Calculated properties

r2SCAN meta-GGA gives the (11-20) face of Co2 Ir1 Pt1 (space group R-3m) (4.0 Å thin film) (remark: doubtful) a spin polarisation near the Fermi level of -54.21 %.

HSE06 hybrid DFT gives B substituting for C (next to 3 V and 3 Zr) in Zr3VIn2C2 (space group P3m1) (1 in 8) a spin polarisation near the Fermi level of -1.13 % and a largest spin moment on one atom of 1.485 μB.

HSE06 hybrid DFT predicts that Mn incorporated on the Ir sublattice (Mn_Ir) in Ca5 Ir3 O12 (space group P-62m) (on 1 of 6 sublattice sites) has a spin polarisation near the Fermi level of 78.84 %, a net spin moment of the cell of 2 μB and a largest spin moment on one atom of 2.849 μB.

N12 predicts that Nd1 P5 (space group P21/m) has a spin polarisation near the Fermi level of 76.21 % and a largest spin moment on one atom of 3.083 μB.

MS1 gives Mg4MnNi7 (space group Cmm2) (close pair) (remark: doubtful) a spin polarisation near the Fermi level of 1.63 % and a net spin moment of the cell of 8.667 μB.

SOGGA predicts that Ba2 Co1 O8 Sr2 Ti1 (space group Amm2) has a spin polarisation near the Fermi level of -67.90 % and a largest spin moment on one atom of 0.675 μB.

HISS predicts that the (10-10) face of Gd1 In1 Pt2 (space group P63/mmc) (3.9 Å thin film) (remark: doubtful) has a spin polarisation near the Fermi level of 7.38 %.

AM05 predicts that Hf substituting for Y in MgY2Ni9 (space group C2/m) (1 in 6) (remark: doubtful: the run may have ended in a false, metastable or unconverged electronic or spin state) has a spin polarisation near the Fermi level of -6.94 %, a net spin moment of the cell of 2.028 μB and a largest spin moment on one atom of 0.125 μB.

r²SCAN+rVV10 predicts that Sb incorporated on the S sublattice (Sb_S) (next to 1 Cu and 3 Ti) in Cr1 Cu2 S8 Ti3 (space group R-3m) (on 1 of 16 sublattice sites) (remark: not the ground state; doubtful) has a spin polarisation near the Fermi level of 3.05 % and a net spin moment of the cell of 5.856 μB.

DFT (PBEsol) predicts that the (110) face of Co4 Pt5 Zn1 (space group P4/mmm) (5.7 Å thin film) (remark: doubtful) has a spin polarisation near the Fermi level of -60.74 %.

r2SCAN meta-GGA gives Hg incorporated on the In sublattice (Hg_In) in Co1 In1 Ni2 Sb1 (space group P-6m2) (on 1 of 6 sublattice sites) a spin polarisation near the Fermi level of -21.40 % and a largest spin moment on one atom of 0.721 μB.

HSE06 hybrid DFT gives a (110) film of EuIn4 (about 9 Å thick, with Tl for the outermost In) (remark: doubtful) a spin polarisation near the Fermi level of 0.23 %.

r2SCAN meta-GGA predicts that Ca1 Mn1 Sb2 (space group P4/nmm) (remark: not the ground state) has a spin polarisation near the Fermi level of -25.54 % and a largest spin moment on one atom of 4.387 μB.

r2SCAN meta-GGA gives Al substituting for Co in CoPtO4 (space group I41md) (1 in 4) (remark: doubtful) a spin polarisation near the Fermi level of -44.83 %, a net spin moment of the cell of 3.874 μB and a largest spin moment on one atom of 0.386 μB.

DFT (PBEsol) predicts that the (100) face of Mn1 Ni3 (space group I4/mmm) (3.5 Å thin film) (remark: not the ground state; doubtful) has a spin polarisation near the Fermi level of -63.58 %.

SCAN+rVV10 predicts that the (110) face of Co1 Ge2 Ir1 (space group Fm-3m) (8.5 Å thin film) (remark: doubtful) has a spin polarisation near the Fermi level of 5.80 %.

DFT (PBEsol) predicts that the (10-10) face of Au1 Er1 Sn1 (space group P63mc) (4.0 Å thin film) has a spin polarisation near the Fermi level of -77.49 % and a largest spin moment on one atom of 2.373 μB.

r2SCAN meta-GGA predicts that the (101) face of Co1 Fe2 Pd3 (space group P4/mmm) (10.3 Å thin film) has a spin polarisation near the Fermi level of -65.28 % and a largest spin moment on one atom of 3.361 μB.

r2SCAN meta-GGA predicts that CrMn5Fe2 (space group I4/mmm) (remark: doubtful) has a spin polarisation near the Fermi level of -34.64 % and a largest spin moment on one atom of 3.528 μB.

r²SCAN+D3(BJ) gives a neutral native vanadium interstitial in Mo3 S6 Se2 V1 (space group Cm) (supercell of 24 atoms) a spin polarisation near the Fermi level of 13.67 %, a net spin moment of the cell of 2.795 μB and a largest spin moment on one atom of 2.160 μB.

DFT (PBEsol) gives the (100) surface of MnPdP (space group P4/nmm) (3.6 Å film) a spin polarisation near the Fermi level of -34.64 % and a largest spin moment on one atom of 3.305 μB.

HLE17 predicts that Fe incorporated on the Ir sublattice (Fe_Ir) in Co1 Ir1 Si1 (space group P4/nmm) (on 1 of 8 sublattice sites) has a spin polarisation near the Fermi level of -50.80 % and a largest spin moment on one atom of 2.732 μB.

DFT (PBEsol) predicts that PrAu2Si2 (space group I4/mmm) has a spin polarisation near the Fermi level of 83.56 % and a largest spin moment on one atom of 2.073 μB.

vdW-DF-C09 gives Ag3CuCo2Sn2 (space group R-3m) (remark: doubtful) a spin polarisation near the Fermi level of -19.86 % and a largest spin moment on one atom of 0.330 μB.

BEEF-vdW predicts that Te substituting for As in BaMn2PAs (space group I4mm) (1 in 5) has a spin polarisation near the Fermi level of -17.51 %, a net spin moment of the cell of 38.26 μB and a largest spin moment on one atom of 3.637 μB.

r2SCAN meta-GGA predicts that a neutral Co-on-Al antisite (Co_Al) in Al4 Co1 Fe2 (space group I4/mmm) (supercell of 28 atoms) (remark: doubtful) has a spin polarisation near the Fermi level of -36.65 %, a net spin moment of the cell of 11.05 μB and a largest spin moment on one atom of 1.933 μB.

r²SCAN+D3(BJ) gives Br substituting for O (site 2 of 3) in Ruddlesden–Popper Sr3V2O7 (space group I4/mmm) (1 in 28) a spin polarisation near the Fermi level of 95.17 %, a net spin moment of the cell of 8.999 μB and a largest spin moment on one atom of 1.056 μB.

DFT (PBEsol) gives C incorporated on the B sublattice (C_B) in B12 Np1 (space group Fm-3m) (dopant: C, 8.33%) a spin polarisation near the Fermi level of 37.59 %.

EV93 predicts that the (111) face of Eu1 Tl3 (space group Pm-3m) (8.2 Å thin film) has a spin polarisation near the Fermi level of 35.55 % and a largest spin moment on one atom of 6.667 μB.

r²SCAN+rVV10 predicts that the (110) face of Co1 In1 Ir1 Sc1 (space group F-43m) (4.4 Å thin film) has a spin polarisation near the Fermi level of -48.65 % and a largest spin moment on one atom of 1.695 μB.

DFT (PBEsol) gives Co incorporated on the Au sublattice (Co_Au) (next to 4 Ag, 2 Au and 6 Zn) in Ag2 Au5 Zn5 (space group C2/m) (on 1 of 15 sublattice sites) a spin polarisation near the Fermi level of -10.04 %, a net spin moment of the cell of 0.758 μB and a largest spin moment on one atom of 0.857 μB.

TM predicts that Ta substituting for V in VMo2S4 (space group P-1) (1 in 4) has a spin polarisation near the Fermi level of -4.51 %, a net spin moment of the cell of 0.874 μB and a largest spin moment on one atom of 1.785 μB.